First-principles data

LiAgHfCl$_6$ (P$\bar{3}$1c)
functional: DFT (r2SCAN)
main component V$_{zz}$ of the EFG tensor at Li: -0.005 ×10²¹ V/m²
η of the EFG at Li: 0.00
Li NQCC (absolute value): 0.0049 MHz
highest pure quadrupole resonance frequency of lithium: 0.0024 MHz
main component V$_{zz}$ of the EFG tensor at Ag: -0.54 ×10²¹ V/m²
η of the EFG at Ag: 0.00

Cs2TaSeBr5 (I4mm)
functional: r²SCAN+rVV10
Br 4p-band center vs. VBM (occupied states): -1.96 eV

Sr4SbPBr2 (P2/m)
functional: r²SCAN+SOC
VB spin splitting: 0.00 meV
valence-band linear Rashba/Dresselhaus spin-splitting coefficient: 0.00 eV Å
conduction band spin-splitting energy: 0.00 meV
spin-splitting coefficient α for conduction electrons: 0.00 eV Å

CsAg$_2$PS$_4$ (I222)
functional: r²SCAN+rVV10
E_above_hull: 14 meV atom⁻¹
crystal binding energy relative to isolated atoms: 3.45 eV per atom
theoretical density: 4.19 g/cm3

MgMnInS$_4$ (Imma)
functional: DFT (r2SCAN)
net magnetization: 0.32 T
spin polarization at E$_F$: 100 %

Sr2CuAuSb2 (P-6m2)
functional: r²SCAN+rVV10
Cu 3d orbital occupancy per atom: 9.9
occupied Cu 3d band centre relative to E$_F$: -3.38 eV
Au 5d orbital occupancy per atom: 9.8
occupied Au 5d band centre relative to E$_F$: -5.59 eV
Sb 5s orbital occupancy per atom: 1.7
occupied Sb 5s band centre relative to E$_F$: -10.20 eV

Na$_6$PbBr$_8$ (Fm$\bar{3}$m)
functional: r²SCAN+rVV10
mean atomic volume: 27.8 Å³ per atom

C$_{18}$H$_{36}$F$_6$N$_4$NiO$_6$S$_4$ (P$\bar{1}$)
functional: r²SCAN+rVV10
m$_e$*: 43.00 m₀

KIF (I4/mmm)
functional: r²SCAN+rVV10
mean atomic volume: 26.9 Å³ per atom

Ta$_2$Nb$_3$C$_4$ (C2/m)
functional: DFT (r2SCAN)
Ta 5d orbital occupancy per atom: 3.8
occupied Ta 5d band centre relative to E$_F$: -3.79 eV
Nb 4d orbital occupancy per atom: 4.0
C 2p orbital occupancy per atom: 3.2
occupied C 2p band centre relative to E$_F$: -4.89 eV

La$_6$NiGa$_2$ (P$\bar{6}$2m)
functional: DFT (r2SCAN)
main component V$_{zz}$ of the EFG tensor at Ni: 7.12 ×10²¹ V/m²
η of the EFG at Ni: 0.00
Ni NQCC (absolute value): 27.9 MHz
highest pure quadrupole resonance frequency of nickel: 13.9 MHz
main component V$_{zz}$ of the EFG tensor at Ga: 5.96 ×10²¹ V/m²
η of the EFG at Ga: 0.00

La$_2$Ag$_3$Al$_5$ (Ibam)
functional: DFT (r2SCAN)
nearest-neighbour Ag–Al distance: 2.56 Å
nearest-neighbour La–Al distance: 3.33 Å

ordered Hf$_{0.5}$Ti$_{0.5}$Bi$_2$ (I422)
functional: r²SCAN+rVV10
reflectance at 450 nm: 58 %
reflectance at 550 nm: 58 %
reflectance at 633 nm: 58 %
reflectance at 650 nm: 58 %

LaNiAlN (P4/nmm)
functional: DFT (r2SCAN)
abs. cross section per particle volume (small sphere in water, 400–700 nm): 19 μm²/μm³
abs. cross section per particle volume (small sphere in water, 700–1350 nm): 14 μm²/μm³

ZrSe (Pnma)
functional: DFT (r2SCAN)
PDOS(E$_F$) of zirconium 4d orbitals per eV per atom of Zr: 0.55
PDOS(E$_F$) of selenium 4p orbitals per eV per atom of Se: 0.037

VFe6Sn (P4/mmm), 119Sn Mössbauer spectrum
functional: DFT (r2SCAN)
tin isomer shift referenced to SnO$_2$ or CaSnO$_3$: 1.32 mm/s
QS(Sn): -0.10 mm/s
main component V$_{zz}$ of the EFG tensor at Sn: 1.16 ×10²¹ V/m²
η of the EFG at Sn: 0.00